Relaxed structures from a DFT study of MoI4 adsorbed on Si-terminated tetragonal MoSi2(112) precovered with 8.1 Cl per nm²

They can include metastable forms and reference structures, such as a clean host or a free molecule. Learned potentials proposed many of the starting structures, and made any amorphous part.

A slab (Cl10I4Mo25Si60, net moment 1.8 μB), relaxed in rev-vdW-DF2 with the first 48 atoms held:
99
Lattice="12.8556 0 0 -3.222 9.6417 0 0 0 30" pbc="T T F"
Si 3.178 3.18 6
Si 9.606 3.18 6
Si -0.039 6.394 6
Si 6.389 6.394 6
Si 3.172 9.608 6
Si 9.6 9.608 6
Si 5.609 2.397 6.673
Si 12.036 2.397 6.673
Si 2.392 5.611 6.673
Si 8.82 5.611 6.673
Si -0.825 8.825 6.673
Si 5.603 8.825 6.673
Mo 1.581 1.583 7.321
Mo 8.009 1.583 7.321
Mo 4.793 4.797 7.321
Mo 11.22 4.797 7.321
Mo 1.576 8.011 7.321
Mo 8.004 8.011 7.321
Si 3.982 0.769 7.968
Si 10.41 0.769 7.968
Si 0.765 3.983 7.968
Si 7.193 3.983 7.968
Si 3.977 7.197 7.968
Si 10.404 7.197 7.968
Si 3.196 3.199 8.641
Si 9.624 3.199 8.641
Si -0.02 6.413 8.641
Si 6.407 6.413 8.641
Si 3.191 9.627 8.641
Si 9.619 9.627 8.641
Mo 5.597 2.385 9.289
Mo 12.024 2.385 9.289
Mo 2.38 5.599 9.289
Mo 8.808 5.599 9.289
Mo -0.836 8.813 9.289
Mo 5.591 8.813 9.289
Si 1.57 1.571 9.937
Si 7.997 1.571 9.937
Si 4.781 4.785 9.937
Si 11.209 4.785 9.937
Si 1.564 7.999 9.937
Si 7.992 7.999 9.937
Si 4 0.787 10.609
Si 10.428 0.787 10.609
Si 0.784 4.001 10.609
Si 7.212 4.001 10.609
Si 3.995 7.215 10.609
Si 10.423 7.215 10.609
Mo 3.197 3.193 11.24
Mo 9.601 3.195 11.231
Mo 3.182 9.618 11.225
Mo -0.025 6.403 11.264
Mo 6.405 6.39 11.281
Mo 9.608 9.611 11.277
Si 5.614 2.369 11.881
Si 2.413 5.604 11.86
Si 8.754 5.66 11.889
Si -0.822 8.823 11.874
Si 5.582 8.831 11.893
Si 12.002 2.376 12.036
Si 8.019 1.61 12.534
Si -1.456 4.739 12.556
Si 1.609 1.612 12.663
Si 4.796 4.772 12.704
Si 1.63 8.055 12.678
Si 8.039 8.024 12.778
Mo 4.012 0.785 13.132
Mo 3.986 7.22 13.108
Mo 10.369 0.799 13.197
Mo 7.226 3.928 13.221
Mo 0.884 4.04 13.173
Mo -2.383 7.228 13.187
Si 3.229 3.113 13.802
Si 0.085 6.402 13.822
Si 6.277 6.682 13.822
Si -3.062 9.55 13.797
Si 9.58 4.832 13.964
Si 2.983 9.354 14.371
Si 5.742 2.208 14.457
Si 9.165 2.597 14.51
Si 2.66 5.539 14.459
Si -0.524 8.7 14.489
Si 5.476 9 14.536
Si 11.769 1.359 15.137
Cl 0.014 3.225 15.434
Cl 6.756 5.277 15.388
Cl 9.845 6.36 15.558
Cl 2.415 8.782 16.331
Cl 5.391 2.509 16.508
Cl 2.734 5.34 16.539
Cl -0.925 8.811 16.547
Cl 8.881 2.59 16.593
Cl 5.73 8.562 16.576
Cl 11.819 0.718 17.093
I -0.942 5.197 18.545
I 2.159 2.348 18.931
Mo 1.053 4.421 19.971
I 2.736 6.351 20.214
I 0.173 3.787 22.306

A slab (Cl10I4Mo25Si60, net moment 1.9 μB), relaxed in rev-vdW-DF2 with the first 48 atoms held:
99
Lattice="12.8556 0 0 -3.222 9.6417 0 0 0 30" pbc="T T F"
Si 3.178 3.18 6
Si 9.606 3.18 6
Si -0.039 6.394 6
Si 6.389 6.394 6
Si 3.172 9.608 6
Si 9.6 9.608 6
Si 5.609 2.397 6.673
Si 12.036 2.397 6.673
Si 2.392 5.611 6.673
Si 8.82 5.611 6.673
Si -0.825 8.825 6.673
Si 5.603 8.825 6.673
Mo 1.581 1.583 7.321
Mo 8.009 1.583 7.321
Mo 4.793 4.797 7.321
Mo 11.22 4.797 7.321
Mo 1.576 8.011 7.321
Mo 8.004 8.011 7.321
Si 3.982 0.769 7.968
Si 10.41 0.769 7.968
Si 0.765 3.983 7.968
Si 7.193 3.983 7.968
Si 3.977 7.197 7.968
Si 10.404 7.197 7.968
Si 3.196 3.199 8.641
Si 9.624 3.199 8.641
Si -0.02 6.413 8.641
Si 6.407 6.413 8.641
Si 3.191 9.627 8.641
Si 9.619 9.627 8.641
Mo 5.597 2.385 9.289
Mo 12.024 2.385 9.289
Mo 2.38 5.599 9.289
Mo 8.808 5.599 9.289
Mo -0.836 8.813 9.289
Mo 5.591 8.813 9.289
Si 1.57 1.571 9.937
Si 7.997 1.571 9.937
Si 4.781 4.785 9.937
Si 11.209 4.785 9.937
Si 1.564 7.999 9.937
Si 7.992 7.999 9.937
Si 4 0.787 10.609
Si 10.428 0.787 10.609
Si 0.784 4.001 10.609
Si 7.212 4.001 10.609
Si 3.995 7.215 10.609
Si 10.423 7.215 10.609
Mo 3.197 3.193 11.241
Mo 9.601 3.194 11.23
Mo 3.183 9.618 11.226
Mo -0.025 6.404 11.263
Mo 6.405 6.39 11.282
Mo 9.608 9.612 11.277
Si 5.614 2.369 11.88
Si 2.413 5.603 11.864
Si 8.754 5.66 11.887
Si -0.821 8.825 11.873
Si 5.581 8.83 11.894
Si 12.003 2.376 12.035
Si 8.018 1.61 12.534
Si -1.456 4.738 12.554
Si 1.608 1.612 12.665
Si 4.796 4.773 12.704
Si 1.629 8.056 12.68
Si 8.04 8.024 12.775
Mo 4.012 0.786 13.131
Mo 3.985 7.217 13.114
Mo 10.37 0.798 13.197
Mo 7.226 3.93 13.218
Mo 0.882 4.04 13.172
Mo -2.382 7.23 13.183
Si 3.228 3.117 13.802
Si 0.085 6.404 13.82
Si 6.277 6.683 13.821
Si -3.066 9.551 13.798
Si 9.581 4.835 13.962
Si 2.985 9.358 14.368
Si 5.735 2.217 14.458
Si 9.165 2.599 14.499
Si 2.649 5.54 14.48
Si -0.529 8.705 14.489
Si 5.474 9.003 14.534
Si 11.766 1.36 15.142
Cl 0.006 3.229 15.434
Cl 6.761 5.275 15.384
Cl 9.851 6.365 15.545
Cl 2.418 8.783 16.325
Cl 5.393 2.514 16.508
Cl -0.929 8.833 16.54
Cl 8.873 2.591 16.581
Cl 2.673 5.316 16.565
Cl 5.732 8.573 16.581
Cl 11.825 0.73 17.102
I -0.736 5.284 18.572
I 8.056 6.304 18.908
Mo 10.013 5.062 20.028
I 9.436 2.577 20.352
I 10.471 6.14 22.32

A slab (Cl10I4Mo25Si60, net moment 1.7 μB), relaxed in rev-vdW-DF2 with the first 48 atoms held:
99
Lattice="12.8556 0 0 -3.222 9.6417 0 0 0 30" pbc="T T F"
Si 3.178 3.18 6
Si 9.606 3.18 6
Si -0.039 6.394 6
Si 6.389 6.394 6
Si 3.172 9.608 6
Si 9.6 9.608 6
Si 5.609 2.397 6.673
Si 12.036 2.397 6.673
Si 2.392 5.611 6.673
Si 8.82 5.611 6.673
Si -0.825 8.825 6.673
Si 5.603 8.825 6.673
Mo 1.581 1.583 7.321
Mo 8.009 1.583 7.321
Mo 4.793 4.797 7.321
Mo 11.22 4.797 7.321
Mo 1.576 8.011 7.321
Mo 8.004 8.011 7.321
Si 3.982 0.769 7.968
Si 10.41 0.769 7.968
Si 0.765 3.983 7.968
Si 7.193 3.983 7.968
Si 3.977 7.197 7.968
Si 10.404 7.197 7.968
Si 3.196 3.199 8.641
Si 9.624 3.199 8.641
Si -0.02 6.413 8.641
Si 6.407 6.413 8.641
Si 3.191 9.627 8.641
Si 9.619 9.627 8.641
Mo 5.597 2.385 9.289
Mo 12.024 2.385 9.289
Mo 2.38 5.599 9.289
Mo 8.808 5.599 9.289
Mo -0.836 8.813 9.289
Mo 5.591 8.813 9.289
Si 1.57 1.571 9.937
Si 7.997 1.571 9.937
Si 4.781 4.785 9.937
Si 11.209 4.785 9.937
Si 1.564 7.999 9.937
Si 7.992 7.999 9.937
Si 4 0.787 10.609
Si 10.428 0.787 10.609
Si 0.784 4.001 10.609
Si 7.212 4.001 10.609
Si 3.995 7.215 10.609
Si 10.423 7.215 10.609
Mo 9.602 3.2 11.247
Mo -0.029 6.408 11.244
Mo 3.179 9.621 11.221
Mo 3.207 3.179 11.264
Mo 6.4 6.387 11.282
Mo 9.612 9.611 11.263
Si 5.595 2.366 11.941
Si 2.376 5.617 11.881
Si 8.762 5.656 11.863
Si -0.819 8.813 11.886
Si 5.594 8.819 11.87
Si 12.008 2.393 12.012
Si 8.071 1.594 12.506
Si -1.472 4.795 12.595
Si 1.598 8.051 12.56
Si 1.614 1.578 12.653
Si 4.842 4.809 12.679
Si 8.031 8.006 12.738
Mo 3.974 7.25 13.109
Mo 4.045 0.731 13.196
Mo 10.405 0.774 13.163
Mo 7.269 3.916 13.23
Mo 0.84 4.027 13.163
Mo -2.402 7.253 13.194
Si 3.137 3.46 13.762
Si -3.099 9.597 13.806
Si 6.272 6.692 13.865
Si 9.501 5.025 14.022
Si 9.488 2.757 14.339
Si -0.055 6.223 14.354
Si -0.543 8.625 14.449
Si 5.409 9.089 14.416
Si 2.853 9.152 14.425
Si 6.386 1.892 14.461
Si 2.433 5.793 14.513
Si 11.647 1.176 15.335
Cl 3.533 2.104 15.348
Cl 0.103 3.002 15.304
Cl 6.598 5.165 15.398
Cl 9.466 6.644 15.511
Cl -0.481 5.811 16.398
Cl 2.342 8.663 16.41
Cl 2.881 5.32 16.515
Cl -1 9.057 16.452
Cl 6.442 2.169 16.554
Cl 9.626 2.927 16.633
I 5.837 8.704 16.943
Mo 10.977 1.018 17.875
I -0.05 2.71 18.708
I 9.099 8.584 18.736
I 9.119 1.521 19.716

A slab (Cl10I4Mo25Si60, net moment 1.8 μB), relaxed in rev-vdW-DF2 with the first 48 atoms held:
99
Lattice="12.8556 0 0 -3.222 9.6417 0 0 0 30" pbc="T T F"
Si 3.178 3.18 6
Si 9.606 3.18 6
Si -0.039 6.394 6
Si 6.389 6.394 6
Si 3.172 9.608 6
Si 9.6 9.608 6
Si 5.609 2.397 6.673
Si 12.036 2.397 6.673
Si 2.392 5.611 6.673
Si 8.82 5.611 6.673
Si -0.825 8.825 6.673
Si 5.603 8.825 6.673
Mo 1.581 1.583 7.321
Mo 8.009 1.583 7.321
Mo 4.793 4.797 7.321
Mo 11.22 4.797 7.321
Mo 1.576 8.011 7.321
Mo 8.004 8.011 7.321
Si 3.982 0.769 7.968
Si 10.41 0.769 7.968
Si 0.765 3.983 7.968
Si 7.193 3.983 7.968
Si 3.977 7.197 7.968
Si 10.404 7.197 7.968
Si 3.196 3.199 8.641
Si 9.624 3.199 8.641
Si -0.02 6.413 8.641
Si 6.407 6.413 8.641
Si 3.191 9.627 8.641
Si 9.619 9.627 8.641
Mo 5.597 2.385 9.289
Mo 12.024 2.385 9.289
Mo 2.38 5.599 9.289
Mo 8.808 5.599 9.289
Mo -0.836 8.813 9.289
Mo 5.591 8.813 9.289
Si 1.57 1.571 9.937
Si 7.997 1.571 9.937
Si 4.781 4.785 9.937
Si 11.209 4.785 9.937
Si 1.564 7.999 9.937
Si 7.992 7.999 9.937
Si 4 0.787 10.609
Si 10.428 0.787 10.609
Si 0.784 4.001 10.609
Si 7.212 4.001 10.609
Si 3.995 7.215 10.609
Si 10.423 7.215 10.609
Mo 3.197 3.193 11.24
Mo 9.601 3.195 11.231
Mo 3.182 9.619 11.225
Mo -0.025 6.403 11.265
Mo 6.406 6.39 11.282
Mo 9.608 9.611 11.275
Si 5.615 2.369 11.88
Si 2.412 5.603 11.863
Si 8.754 5.66 11.889
Si -0.822 8.824 11.873
Si 5.581 8.831 11.893
Si 12.003 2.377 12.036
Si 8.019 1.611 12.534
Si -1.456 4.739 12.557
Si 1.609 1.613 12.663
Si 4.797 4.772 12.703
Si 1.63 8.055 12.677
Si 8.039 8.024 12.777
Mo 4.012 0.786 13.13
Mo 3.987 7.219 13.108
Mo 10.368 0.799 13.194
Mo 7.227 3.928 13.222
Mo 0.883 4.041 13.176
Mo -2.383 7.228 13.186
Si 3.23 3.112 13.802
Si 0.087 6.401 13.825
Si 6.278 6.683 13.823
Si -3.062 9.55 13.792
Si 9.581 4.834 13.966
Si 2.982 9.351 14.369
Si 5.743 2.206 14.458
Si 9.167 2.597 14.51
Si 2.678 5.529 14.471
Si -0.522 8.7 14.483
Si 5.475 9.001 14.534
Si 11.772 1.358 15.127
Cl 0.004 3.227 15.444
Cl 6.758 5.277 15.389
Cl 9.849 6.361 15.558
Cl 2.408 8.774 16.325
Cl 5.397 2.504 16.51
Cl 2.76 5.324 16.548
Cl -0.934 8.846 16.538
Cl 8.896 2.592 16.596
Cl 5.722 8.567 16.576
Cl 11.822 0.68 17.069
I -0.642 5.579 18.51
I 2.04 2.378 18.967
Mo 0.148 3.708 20.085
I 11.01 2.17 20.614
I 1.025 4.767 22.26

A slab (Cl10I4Mo25Si60, net moment 0.7 μB), relaxed in rev-vdW-DF2 with the first 48 atoms held:
99
Lattice="12.8556 0 0 -3.222 9.6417 0 0 0 30" pbc="T T F"
Si 3.178 3.18 6
Si 9.606 3.18 6
Si -0.039 6.394 6
Si 6.389 6.394 6
Si 3.172 9.608 6
Si 9.6 9.608 6
Si 5.609 2.397 6.673
Si 12.036 2.397 6.673
Si 2.392 5.611 6.673
Si 8.82 5.611 6.673
Si -0.825 8.825 6.673
Si 5.603 8.825 6.673
Mo 1.581 1.583 7.321
Mo 8.009 1.583 7.321
Mo 4.793 4.797 7.321
Mo 11.22 4.797 7.321
Mo 1.576 8.011 7.321
Mo 8.004 8.011 7.321
Si 3.982 0.769 7.968
Si 10.41 0.769 7.968
Si 0.765 3.983 7.968
Si 7.193 3.983 7.968
Si 3.977 7.197 7.968
Si 10.404 7.197 7.968
Si 3.196 3.199 8.641
Si 9.624 3.199 8.641
Si -0.02 6.413 8.641
Si 6.407 6.413 8.641
Si 3.191 9.627 8.641
Si 9.619 9.627 8.641
Mo 5.597 2.385 9.289
Mo 12.024 2.385 9.289
Mo 2.38 5.599 9.289
Mo 8.808 5.599 9.289
Mo -0.836 8.813 9.289
Mo 5.591 8.813 9.289
Si 1.57 1.571 9.937
Si 7.997 1.571 9.937
Si 4.781 4.785 9.937
Si 11.209 4.785 9.937
Si 1.564 7.999 9.937
Si 7.992 7.999 9.937
Si 4 0.787 10.609
Si 10.428 0.787 10.609
Si 0.784 4.001 10.609
Si 7.212 4.001 10.609
Si 3.995 7.215 10.609
Si 10.423 7.215 10.609
Mo 3.187 3.205 11.239
Mo -0.029 6.401 11.245
Mo 9.622 9.614 11.204
Mo 9.58 3.176 11.262
Mo 6.391 6.411 11.255
Mo 3.209 9.601 11.299
Si 5.58 2.424 11.887
Si 2.377 5.559 11.894
Si 8.86 5.562 11.949
Si -0.824 8.81 11.871
Si -0.795 2.392 11.959
Si 5.577 8.824 11.96
Si 4.808 4.846 12.441
Si 8.085 8.103 12.481
Si 1.6 1.604 12.673
Si 8.084 1.589 12.733
Si -1.593 4.854 12.714
Si 1.591 8.003 12.651
Mo 3.993 0.812 13.093
Mo 10.502 0.779 13.187
Mo 0.839 3.998 13.199
Mo 7.128 4.038 13.203
Mo -2.405 7.288 13.179
Mo 4.015 7.127 13.274
Si 6.294 0.359 13.817
Si 10.095 3.121 13.798
Si -3.121 9.64 13.768
Si 7.458 6.345 14.038
Si 2.987 2.958 14.277
Si -0.297 6.208 14.324
Si 2.141 5.812 14.395
Si 6.286 8.402 14.4
Si -0.458 8.724 14.454
Si 5.442 2.583 14.567
Si 5.22 5.307 14.799
Cl 8.51 3.636 15.211
Cl -0.048 3.037 15.347
Cl 9.255 6.69 15.326
Cl 3.402 8.502 15.325
Si 11.363 1.33 15.524
Cl -0.896 5.737 16.314
Cl 2.6 2.186 16.405
Cl 6.233 8.738 16.496
Cl -0.168 8.784 16.531
Mo 4.41 3.748 16.567
Cl 12.663 0.097 16.673
I 2.448 5.666 16.979
I 6.237 1.717 17.065
Cl 10.387 2.197 17.177
I 6.419 5.525 17.296
I 4.078 3.561 19.359
